DFT results

MnNiTi2O6 (R3), neutral interstitial H atom (H_{i}), supercell of 40 atoms by r²SCAN+rVV10 (remark: doubtful: the moment doesn't fit the electron count, so bands are partly filled on this k-mesh) => total magnetization of the cell 11.7 μ_B, maximum spin magnetic moment on a single atom 3.953 μ_B
Ba$_3$HfTi$_2$O$_9$ (Pmm2), neutral oxygen-site vacancy (site 3 of 6), supercell size: 30 atoms by PBE (remark: doubtful: the moment doesn't fit the electron count, so bands are partly filled on this k-mesh) => total magnetization of the cell 1.668 μ_B, maximum spin magnetic moment on a single atom 0.293 μ_B
Li$_3$CrO$_4$ (Pmn2$_1$), fluorine substituting for oxygen (site 2 of 3), 6.25% F substitution by TASK (remark: doubtful) => total magnetization of the cell 5 μ_B
M'-YTaO$_4$ (P2/c), neutral yttrium-site vacancy, supercell size: 24 atoms by r²SCAN+rVV10 => total magnetization of the cell 3 μ_B, maximum spin magnetic moment on a single atom 0.540 μ_B
willemite-II Si3N4 (I-43d), neutral Si vacancy, 28-atom cell by LDA => total magnetization of the cell 4 μ_B, maximum spin magnetic moment on a single atom 0.420 μ_B
HfSSe, neutral Se vacancy in a sheet, 36-atom cell by r2SCAN (remark: doubtful) => total magnetization of the cell 0.500 μ_B, maximum spin magnetic moment on a single atom 0.049 μ_B
zinc-blende AlP (F-43m), neutral Al-on-P antisite, 54-atom cell by r2SCAN => total magnetization of the cell 2 μ_B, maximum spin magnetic moment on a single atom 0.192 μ_B
Hf$_2$IrAgSn$_2$ (R3m), neutral interstitial hafnium, supercell size: 24 atoms by LDA (remark: doubtful: the moment doesn't fit the electron count, so bands are partly filled on this k-mesh) => total magnetization of the cell 1.408 μ_B, maximum spin magnetic moment on a single atom 0.404 μ_B
ordered Ba$_{0.5}$Sr$_{0.5}$TiO$_3$ (P4mm), nitrogen substituting for oxygen (site 4 of 4), 4.17% N substitution by WC => total magnetization of the cell 1 μ_B, maximum spin magnetic moment on a single atom 0.419 μ_B
Hf2SnSiO8 (I-4m2), neutral Hf vacancy (4-fold site), 24-atom cell by LDA => total magnetization of the cell 4 μ_B, maximum spin magnetic moment on a single atom 0.457 μ_B
ordered Si$_{0.5}$Ge$_{0.5}$ (P-3m1), neutral germanium-site vacancy (next to 1 Ge and 3 Si), -1.2% biaxial strain in the (0001) plane, 32-atom supercell by PBEsol0 (remark: doubtful) => total magnetization of the cell 0.000 μ_B
K2TaNbO6 (P4/mmm), neutral O vacancy (next to 2 Ta), 30-atom cell by PBE (remark: doubtful: the moment doesn't fit the electron count, so bands are partly filled on this k-mesh) => total magnetization of the cell 0.822 μ_B, maximum spin magnetic moment on a single atom 0.081 μ_B
NaPF$_6$ (R-3), neutral sodium-site vacancy, supercell size: 32 atoms by PBEsol => total magnetization of the cell 1 μ_B, maximum spin magnetic moment on a single atom 0.068 μ_B
chalcopyrite AgGaSe$_2$, antimony substituting for selenium, 25% Sb substitution by HSE06 (remark: doubtful) => total magnetization of the cell 0.998 μ_B
ordered Mg$_{0.75}$Cd$_{0.25}$F$_2$ (Pmmm), neutral hydrogen interstitial, supercell size: 36 atoms by PBE (remark: doubtful) => total magnetization of the cell 0.332 μ_B, maximum spin magnetic moment on a single atom 0.057 μ_B
ordered MoSSe$_{0.5}$Te$_{0.5}$ (P3m1), bismuth substituting for selenium (site 1 of 2), 1 out of 6 by LDA (remark: doubtful) => total magnetization of the cell 0.009 μ_B, maximum spin magnetic moment on a single atom 0.002 μ_B
BiSbTe$_3$, neutral antimony-site vacancy in a sheet, supercell size: 20 atoms by SCAN (remark: doubtful: the moment doesn't fit the electron count, so bands are partly filled on this k-mesh) => total magnetization of the cell 0.778 μ_B, maximum spin magnetic moment on a single atom 0.081 μ_B
ordered Si$_{0.5}$Ge$_{2.5}$N$_4$ (Pm), neutral germanium-site vacancy (site 4 of 5), supercell size: 28 atoms by AM05 => total magnetization of the cell 3.982 μ_B, maximum spin magnetic moment on a single atom 0.588 μ_B
hexagonal GaS, neutral gallium-site vacancy, supercell size: 32 atoms by LDA (remark: doubtful: the moment doesn't fit the electron count, so bands are partly filled on this k-mesh) => total magnetization of the cell 0.815 μ_B, maximum spin magnetic moment on a single atom 0.078 μ_B
LiYSe$_2$ (R-3m), zirconium substituting for yttrium, 25% Zr substitution by mBJ (remark: doubtful) => total magnetization of the cell 0.001 μ_B, maximum spin magnetic moment on a single atom 0.000 μ_B
wurtzite ZnO (P6$_3$mc), neutral zinc-site vacancy, supercell size: 36 atoms by PBEsol (remark: doubtful: the moment doesn't fit the electron count, so bands are partly filled on this k-mesh) => total magnetization of the cell 1.496 μ_B, maximum spin magnetic moment on a single atom 0.172 μ_B
ordered Ge$_{0.5}$Sn$_{0.5}$O$_2$ (P2$_1$/c), neutral tin-site vacancy, supercell size: 36 atoms by r2SCAN => total magnetization of the cell 4 μ_B, maximum spin magnetic moment on a single atom 0.668 μ_B
ordered Ge$_{0.5}$Si$_{0.5}$O$_2$ (C2), nitrogen substituting for oxygen (site 2 of 5), 1 out of 24 by r²SCAN+rVV10 => total magnetization of the cell 1 μ_B, maximum spin magnetic moment on a single atom 0.543 μ_B
ordered In$_{0.25}$Ga$_{0.75}$Te$_{0.25}$Se$_{0.75}$ (P3m1), phosphorus substituting for selenium (site 2 of 3), 1 out of 12 by PBE0 (remark: doubtful) => total magnetization of the cell 0.500 μ_B, maximum spin magnetic moment on a single atom 0.105 μ_B
WMoSe3Te (P3m1), neutral Te-on-W antisite, 24-atom cell by PBE (remark: doubtful) => total magnetization of the cell 0.000 μ_B, maximum spin magnetic moment on a single atom 0.000 μ_B
K$_2$Se$_3$ (Cc), arsenic substituting for selenium (5-fold site), 1 out of 18 by LDA => total magnetization of the cell 0.999 μ_B, maximum spin magnetic moment on a single atom 0.456 μ_B
ordered InGa$_{0.5}$Al$_{0.5}$O$_3$ (P-6m2), lead substituting for indium, 1 out of 8 by r2SCAN (remark: doubtful) => total magnetization of the cell 0.124 μ_B, maximum spin magnetic moment on a single atom 0.022 μ_B
ordered SnS$_{1.75}$Se$_{0.25}$ (R3m), arsenic substituting for sulfur (site 2 of 3), 7.14% As substitution by HSE06 (remark: doubtful: the k-mesh, or the interpolation on it, may be too coarse) => total magnetization of the cell 0.500 μ_B, maximum spin magnetic moment on a single atom 0.149 μ_B
In3Ga3As5Sb (P3m1), neutral Ga vacancy (site 1 of 3), 36-atom cell by LDA (remark: doubtful) => total magnetization of the cell 0.989 μ_B
SrFe$_2$P$_4$O$_{14}$ (P-1), manganese substituting for iron (site 2 of 2), 1 out of 4 by PBE (remark: not the ground state) => total magnetization of the cell 19 μ_B, maximum spin magnetic moment on a single atom 3.816 μ_B
CrZrO$_3$ (Pnma), nitrogen substituting for oxygen (2-fold site), 4.17% N substitution by PBE+U (remark: not the ground state) => total magnetization of the cell 31 μ_B, maximum spin magnetic moment on a single atom 3.641 μ_B
MoSSe (P-6m2), arsenic substituting for selenium, 1 out of 8 by rVV10 (remark: doubtful: the moment doesn't fit the electron count, so bands are partly filled on this k-mesh) => total magnetization of the cell 0.859 μ_B, maximum spin magnetic moment on a single atom 0.094 μ_B